Simulation summary

[GGA-PBEsol] Mn5B2 in C2/c, No. 15, +3% uniaxial strain along [010], other dimensions held: average DOS within approximately ±0.4 eV of the Fermi level = 1.079 states/eV per atom, spin polarization P close to the Fermi level = 9.48 %, largest atomic spin magnetic moment = 1.294 Bohr magnetons, strain energy per atom = 9.514 meV/atom, uniaxial normal stress (compression negative) = 10.76 GPa
[AM05] In2Mg3O6 in R3m, No. 160: calculated band-gap energy = 1.5 eV